Calculated properties

Compound	Symmetry	Case	Theory	Remark	Result
monoclinic In6P5As	Cm	uniaxial strain ∥ [001]: +1%	PBEsol	-	hole mass (harmonic mean over directions) 0.081 m_e; energy relative to the unstrained cell 0.588 meV/atom; uniaxial stress, positive in tension 0.863 GPa
cubic ZrOS	-	-	LDA	-	hole mass (harmonic mean over directions) 0.637 m_e
monoclinic KRbY2Cd2As4	Cm	(001) biaxial strain, ε = +3%	PBEsol	doubtful	mean electron effective mass 0.35 m_e
cubic AlRuO3	Pm-3m	-	PBE	not the ground state	density 5.753 g/cm³; mean distance to the nearest neighbour 2.005 Å; lattice constant a 3.704 Å; mean distance from the Ru site to its 12 nearest neighbours 2.619 Å
tetragonal SrCaTi2O6	I-42m	-	r²SCAN	-	formation energy -3.44 eV/atom
Ga4NPAs2	Fmm2	-	PBEsol	-	density 5.269 g/cm³; mean distance to the nearest neighbour 2.157 Å
Gd2YO2	I4/mmm	-	MACE-MPA-0 (machine-learned potential)	without LO-TO splitting	highest zone-center phonon frequency 473 cm-1
trigonal Cd2SSe	P3m1	uniaxial strain ∥ [11-20]: +0.5%	PBEsol	-	mean transverse strain -0.182 %